Calculated properties

Formula & Space group & Case & Functional & CBM effective mass [m0] \\
\hline
rhombohedral BiSbI$_{6}$ & R3, rhombohedral & two-dimensional crystal, 1 ML & PBE+D3(BJ) & 0.37 \\